{"formula": "AuY", "sg": "Cmcm", "case": "structure optimized with r2SCAN, axes chosen so that b > c > a", "xc": "PBEsol + Boltzmann transport with a constant relaxation time", "remark": "the same calculation in r2SCAN missed its lab check on Hall coefficients for a constant mean free path; the mean Hall coefficient's sign depends on the scattering that is assumed", "weak-field ordinary Hall coefficient at 295 K with the magnetic field along the a axis [×10⁻¹⁰ m³/C]": -5.81, "normal Hall coefficient at 295 K (low field along b, negative for n-type conduction) [×10⁻¹⁰ m³/C]": 0.147, "ordinary Hall coefficient R0 in the low-field limit (T = 295 K, H ∥ c, negative for electrons) [×10⁻¹⁰ m³/C]": 4.54, "orientationally averaged weak-field ordinary Hall coefficient at 295 K [×10⁻¹⁰ m³/C]": -0.374}
{"formula": "TaGe2", "sg": "P6222", "case": "r2SCAN structure", "xc": "PBEsol + Boltzmann transport with a constant relaxation time", "remark": "the same calculation in r2SCAN missed its lab check on Hall coefficients for a constant mean free path", "weak-field ordinary Hall coefficient at 295 K with the magnetic field along the a axis [×10⁻¹⁰ m³/C]": 1.57, "ordinary Hall coefficient R0 in the low-field limit (T = 295 K, H ∥ c, negative for electrons) [×10⁻¹⁰ m³/C]": 0.114, "orientationally averaged weak-field ordinary Hall coefficient at 295 K [×10⁻¹⁰ m³/C]": 1.08}
{"formula": "Pd2Sb", "sg": "Cmc2_1", "case": "structure optimized with r2SCAN, axes chosen so that b > c > a", "xc": "LAK + Boltzmann transport with a constant relaxation time", "remark": "the same calculation in r2SCAN missed its lab check on Hall coefficients for a constant mean free path; a component's sign depends on the scattering that is assumed", "weak-field ordinary Hall coefficient at 295 K with the magnetic field along the a axis [×10⁻¹⁰ m³/C]": -14.3, "normal Hall coefficient at 295 K (low field along b, negative for n-type conduction) [×10⁻¹⁰ m³/C]": 2.51, "ordinary Hall coefficient R0 in the low-field limit (T = 295 K, H ∥ c, negative for electrons) [×10⁻¹⁰ m³/C]": -5.62, "orientationally averaged weak-field ordinary Hall coefficient at 295 K [×10⁻¹⁰ m³/C]": -5.80}
{"formula": "Pd4SrB", "sg": "Pnma", "case": "r²SCAN meta-GGA geometry, axes labelled c, a, b from longest to shortest", "xc": "HSE06 + Boltzmann transport with a constant mean free path", "remark": "the same calculation in r2SCAN missed its lab check; the mean Hall coefficient's sign depends on the scattering that is assumed; so anisotropic that a polycrystal's value can lie far from the mean", "weak-field ordinary Hall coefficient at 295 K with the magnetic field along the a axis [×10⁻¹⁰ m³/C]": 7.72, "normal Hall coefficient at 295 K (low field along b, negative for n-type conduction) [×10⁻¹⁰ m³/C]": -1.39, "ordinary Hall coefficient R0 in the low-field limit (T = 295 K, H ∥ c, negative for electrons) [×10⁻¹⁰ m³/C]": -7.51, "orientationally averaged weak-field ordinary Hall coefficient at 295 K [×10⁻¹⁰ m³/C]": -0.394}
{"formula": "Sn3Au3K", "sg": "Pmmn", "case": "r2SCAN-relaxed structure, a < b < c", "xc": "r2SCAN + Boltzmann transport with a constant relaxation time", "remark": "this method missed its lab check on Hall coefficients for a constant mean free path", "weak-field ordinary Hall coefficient at 295 K with the magnetic field along the a axis [×10⁻¹⁰ m³/C]": 3.11, "normal Hall coefficient at 295 K (low field along b, negative for n-type conduction) [×10⁻¹⁰ m³/C]": -1.45, "ordinary Hall coefficient R0 in the low-field limit (T = 295 K, H ∥ c, negative for electrons) [×10⁻¹⁰ m³/C]": -2.67, "orientationally averaged weak-field ordinary Hall coefficient at 295 K [×10⁻¹⁰ m³/C]": -0.336}
{"formula": "orthorhombic copper germanide", "case": "structure optimized with r2SCAN, axes chosen so that b > c > a", "xc": "LAK + Boltzmann transport with a constant mean free path", "remark": "the same calculation in r2SCAN missed its lab check", "weak-field ordinary Hall coefficient at 295 K with the magnetic field along the a axis [×10⁻¹⁰ m³/C]": 2.14, "normal Hall coefficient at 295 K (low field along b, negative for n-type conduction) [×10⁻¹⁰ m³/C]": 0.782, "ordinary Hall coefficient R0 in the low-field limit (T = 295 K, H ∥ c, negative for electrons) [×10⁻¹⁰ m³/C]": 1.18, "orientationally averaged weak-field ordinary Hall coefficient at 295 K [×10⁻¹⁰ m³/C]": 1.37}
{"formula": "B2 ScRh", "sg": "Pm-3m", "case": "r2SCAN structure", "xc": "r2SCAN + Boltzmann transport with a constant relaxation time", "remark": "this method missed its lab check on Hall coefficients for a constant mean free path", "initial slope dρ_H/dB of the ordinary Hall resistivity at 295 K (negative if electron-like) [×10⁻¹⁰ m³/C]": 4.12}
{"formula": "Nb3AsTe3", "sg": "P6_3/m", "case": "r2SCAN-relaxed structure", "xc": "PBEsol + Boltzmann transport with a constant mean free path", "remark": "the same calculation in r2SCAN missed its lab check; so anisotropic that a polycrystal's value can lie far from the mean", "weak-field ordinary Hall coefficient at 295 K with the magnetic field along the a axis [×10⁻¹⁰ m³/C]": -16.0, "ordinary Hall coefficient R0 in the low-field limit (T = 295 K, H ∥ c, negative for electrons) [×10⁻¹⁰ m³/C]": -20.2, "orientationally averaged weak-field ordinary Hall coefficient at 295 K [×10⁻¹⁰ m³/C]": -17.4}
{"formula": "hcp cadmium", "case": "r2SCAN-relaxed structure", "xc": "LAK + Boltzmann transport with a constant relaxation time", "remark": "the same calculation in r2SCAN missed its lab check on Hall coefficients for a constant mean free path; the mean Hall coefficient's sign depends on the scattering that is assumed", "weak-field ordinary Hall coefficient at 295 K with the magnetic field along the a axis [×10⁻¹⁰ m³/C]": -0.975, "ordinary Hall coefficient R0 in the low-field limit (T = 295 K, H ∥ c, negative for electrons) [×10⁻¹⁰ m³/C]": 1.78, "orientationally averaged weak-field ordinary Hall coefficient at 295 K [×10⁻¹⁰ m³/C]": -0.056}
{"formula": "AuLaSb", "sg": "P6_3/mmc", "case": "r2SCAN-relaxed structure", "xc": "PBEsol + Boltzmann transport with a constant relaxation time", "remark": "the same calculation in r2SCAN missed its lab check on Hall coefficients for a constant mean free path; without dispersion, so weakly bound layers or chains may lie too far apart; its Fermi surface is small, so slight doping could change this greatly", "weak-field ordinary Hall coefficient at 295 K with the magnetic field along the a axis [×10⁻¹⁰ m³/C]": 55.9, "ordinary Hall coefficient R0 in the low-field limit (T = 295 K, H ∥ c, negative for electrons) [×10⁻¹⁰ m³/C]": 114, "orientationally averaged weak-field ordinary Hall coefficient at 295 K [×10⁻¹⁰ m³/C]": 75.3}
{"formula": "Sn4As3", "sg": "R-3m", "case": "r2SCAN structure", "xc": "PBEsol + Boltzmann transport with a constant mean free path", "remark": "the same calculation in r2SCAN missed its lab check; without dispersion, so weakly bound layers or chains may lie too far apart; the mean Hall coefficient's sign depends on the scattering that is assumed", "weak-field ordinary Hall coefficient at 295 K with the magnetic field along the a axis [×10⁻¹⁰ m³/C]": 2.57, "ordinary Hall coefficient R0 in the low-field limit (T = 295 K, H ∥ c, negative for electrons) [×10⁻¹⁰ m³/C]": 2.66, "orientationally averaged weak-field ordinary Hall coefficient at 295 K [×10⁻¹⁰ m³/C]": 2.60}
{"formula": "CuZrSi2", "sg": "P4/nmm", "case": "r2SCAN-relaxed structure", "xc": "PBEsol + Boltzmann transport with a constant mean free path", "remark": "the same calculation in r2SCAN missed its lab check", "weak-field ordinary Hall coefficient at 295 K with the magnetic field along the a axis [×10⁻¹⁰ m³/C]": 6.46, "ordinary Hall coefficient R0 in the low-field limit (T = 295 K, H ∥ c, negative for electrons) [×10⁻¹⁰ m³/C]": 1.52, "orientationally averaged weak-field ordinary Hall coefficient at 295 K [×10⁻¹⁰ m³/C]": 4.81}